Compound; System; Theory; Remark; Result
IrF adsorbed on the Ir(211) surface precovered with 5.5 × 10^14 F atoms/cm²; supercell area of 1.09 nm²; optB88-vdW//rev-vdW-DF2; the same calculation in rev-vdW-DF2 missed its lab check on clean surfaces; "formation energy relative to Ir(s), HF(g) and H₂(g) 0.45 eV; coverage-induced change in adsorption energy from the clean surface (positive if weaker) 0.76 eV"
C2H5 adsorbed on Mo(110); -; optB88-vdW//rev-vdW-DF2; the same calculation in rev-vdW-DF2 missed its lab check; energy of formation from CH₄(g) and H₂(g) 0.49 eV
an interstitial N2 molecule in amorphous InGaZnO4 (cooled at 270 K/ps); at a site beside a void where it rests at charge 0 as an N2 molecule, with N bonded to In at 2.53 Å, and N bonded to no metal, Fermi level at the conduction band minimum, against N2 gas; HISS; "a learned potential made the glass; not checked against measurements; without dispersion; one site in one model"; energy of formation for charge state 0 0.53 eV
cyclo[BBB] adsorbed on Ru(10-15); -; RPBE//rev-vdW-DF2; the same calculation in rev-vdW-DF2 missed its lab check; energy of formation from BH₃(g) and H₂(g) -3.53 eV